- amorphous In-Ga-Zn oxide (In:Ga:Zn = 1:3:2), Zn atom (bonded to 5 O; 2.36 Å from the defect) at interstitial H (charge -1; as a hydroxyl; nearest metals Zn at 2.4 Å, Zn at 2.5 Å, Zn at 2.8 Å, In at 2.9 Å and Ga at 2.9 Å): DFT-r2SCAN (remark: such values missed their lab check; a learned potential made the glass; metals trap two of the electrons, and in HSE06 such forms are almost never as stable as charge +1) nuclear quadrupole coupling constant C_Q of ⁶⁷Zn -21.5 MHz, asymmetry parameter η of the electric field gradient tensor 0.27
- the gas-phase dissociative ionization e⁻ + LaBr2 → LaBr⁺ + Br + 2 e⁻: B2GP-PLYP-D3(BJ)//ωB97X-D3(BJ) (remark: not checked against measurements) thermodynamic energy threshold E_thr at 0 K 10.35 eV